Computed values

Calculations on B3 Na2 O6 Rb1 [Cc] with r2SCAN (remark: without LO-TO splitting) yield a highest phonon wavenumber at q = 0 (without LO–TO splitting) of 1559 cm^-1. With a learned potential, at 300 K with vibrations, on a structure that the potential relaxed and DFT didn't, we obtain for LaNiSi [P213] a V(300 K) from an ML potential including phonons of 20.03 Å³ per atom. Calculations on 8H hexagonal perovskite LiBa$_{4}$Nb$_{3}$O$_{12}$ with HSE06 yield a computed minimum direct band gap of 4.16 eV. Calculations on Pt1 Rb2 S1 [Cmcm] with r2SCAN yield a conduction-band effective mass of 0.89 m₀. With r²SCAN+rVV10, we obtain for Br5 Cl1 Cs2 [P2$_{1}$/m] a volume of 36.6 Å³ per atom. Calculations on Cl1 I1 O2 Sc2 [Pmm2] with r²SCAN+D4 yield a density ρ of 3.76 g/cc and a ΔE vs. competing phases of 30 meV per atom. With r2SCAN, we obtain for Ag1 F5 Na2 Pb1 [Cmc2$_{1}$] a net magnetization of 0.00 Bohr magnetons per atom. Calculations on TiCu4 [I4/m] with r2SCAN yield a net magnetization of 0.00 Bohr magnetons per atom. With r2SCAN, we obtain for antiperovskite manganese copper nitride a formation enthalpy of -0.32 eV atom⁻¹. Calculations on Ni4Zn3Ge [Im-3m] with r2SCAN yield a formation enthalpy of -0.24 eV atom⁻¹. Calculations on thallium aluminum molybdate [P$\bar{3}$m1] with PBEsol yield a pressure dependence of the mean index of refraction d⟨n⟩/dP of 23.52 10⁻³ per GPa, a stress-optical constant C$_{max}$ of 23.55 per TPa, a highest AO figure of merit for longitudinal acoustic waves of 40.45 10⁻¹⁵ s³/kg and a maximum n⁷p²/(ρv) for Brillouin scattering of 636.7 10⁻⁹ m² s/kg. With r2SCAN, we obtain for Ge2 H1 K1 [P3m1] a formation enthalpy of -0.17 eV atom⁻¹. Calculations on As2 Au1 Nd1 [Pnma] with r²SCAN+rVV10 yield a formation enthalpy of -0.90 eV atom⁻¹. With vdW-DF3-opt2, we obtain for TaSeS [P3m1] a volume of 20.3 Å³ per atom. Calculations on B2 C2 Yb1 [Pbcn] with r2SCAN yield a volume of 10.9 Å³ per atom. Calculations on TeO2 [P212121] with r²SCAN+rVV10 yield a pressure dependence of the mean index of refraction d⟨n⟩/dP of 20.86 10⁻³ per GPa, a highest AO figure of merit for longitudinal acoustic waves of 56.5 10⁻¹⁵ s³/kg and a maximum n⁷p²/(ρv) for Brillouin scattering of 1063.7 10⁻⁹ m² s/kg.